Simulation summary

We ran hybrid DFT (HSE06) on MoRh2Al (space group P4/mmm) and found that its average DOS within approximately ±0.4 eV of the Fermi level is 0.269 states/eV per atom. When a neutral Y vacancy in MgY2Pd3Al4 (space group P-4m2) (40-atom cell) is calculated with DFT (LDA), the average DOS within approximately ±0.4 eV of the Fermi level is 0.590 states/eV per atom. We ran SG4 on a neutral Ga vacancy in YRhGa (space group Pnma) (24-atom cell) and found that its average DOS within approximately ±0.4 eV of the Fermi level is 0.615 states/eV per atom. We ran DFT (r2SCAN) on Fe substituting for Ni in Mn2IrCo2NiGa2 (space group P-4m2) (1 in 4) (remark: doubtful) and found that its average DOS within approximately ±0.4 eV of the Fermi level is 0.438 states/eV per atom, its spin polarization near the Fermi level is 43.34 %, its total magnetization of the cell is 35.1 Bohr magnetons and its largest on-site spin moment is 3.468 Bohr magnetons. When O replacing C (next to 1 Al) in yttrium aluminum carbide Y₃AlC₃ (space group Pmma) (1 in 12) is calculated with DFT-PBEsol, the average DOS within approximately ±0.4 eV of the Fermi level is 0.310 states/eV per atom. When neutral Al on the Mn site in Mn-Cu-Zn-Al compound MnCu₄ZnAl₂ (space group P4/mmm) (32-atom cell) is calculated with EV93, the average DOS within approximately ±0.4 eV of the Fermi level is 0.343 states/eV per atom, the spin polarization near the Fermi level is -19.31 %, the total magnetization of the cell is 9.905 Bohr magnetons and the largest on-site spin moment is 3.285 Bohr magnetons. We ran hybrid DFT (HSE06) on the strontium copper sulfide Sr₂Cu₃S₅ (space group Immm) and found that its average DOS within approximately ±0.4 eV of the Fermi level is 0.229 states/eV per atom. When the Ru-Ir-Ag-Cu compound Ru₅Ir₃AgCu (space group P3m1) is calculated with DFT-PBEsol, the average DOS within approximately ±0.4 eV of the Fermi level is 1.013 states/eV per atom, the spin polarization near the Fermi level is 0.29 % and the largest on-site spin moment is 0.427 Bohr magnetons. We ran hybrid DFT (HSE06) on the magnesium lanthanum silicide Mg₆La₂Si₃ (space group P31m) and found that its average DOS within approximately ±0.4 eV of the Fermi level is 0.150 states/eV per atom. We ran hybrid DFT (HSE06) on Ag replacing Bi in Ti-Nb-Bi compound Ti₆NbBi (space group Amm2) (1 in 4) and found that its average DOS within approximately ±0.4 eV of the Fermi level is 0.789 states/eV per atom. We ran DFT (r2SCAN) on the ruthenium palladium nickel germanide Ru₂PdNiGe₄ (space group Pm) and found that its average DOS within approximately ±0.4 eV of the Fermi level is 0.347 states/eV per atom. We ran rMS-RPBEl on Hf substituting for Ta in ScTaRuIr (space group F-43m) (1 in 8) and found that its average DOS within approximately ±0.4 eV of the Fermi level is 0.797 states/eV per atom. We ran DFT (r2SCAN) on the palladium telluride Pd₁₃Te₃ (space group Fd3̄m) and found that its average DOS within approximately ±0.4 eV of the Fermi level is 0.579 states/eV per atom. We ran hybrid DFT (HSE06) on a neutral Pt vacancy in PtIn6 (space group P4/mmm) (28-atom cell) and found that its average DOS within approximately ±0.4 eV of the Fermi level is 0.413 states/eV per atom. We ran OFR2 on a neutral In vacancy in Mg2Rh3In (space group Cmmm) (54-atom cell) and found that its average DOS within approximately ±0.4 eV of the Fermi level is 0.634 states/eV per atom. We ran mBEEF on Hf2TaSn2Se10 (space group C2/m) and found that its average DOS within approximately ±0.4 eV of the Fermi level is 0.173 states/eV per atom.